DFT results

DFT-PBEsol gives Cu diffusion along the (20-21)[1-210] symmetric tilt grain boundary in hcp Ru (remark: the same calculation in r2SCAN missed its lab check) a substitutional Cu energy relative to the most stable Cu site there of 0.00 eV and a substitutional copper–ruthenium vacancy pair energy relative to the most stable copper state there of 1.94 eV.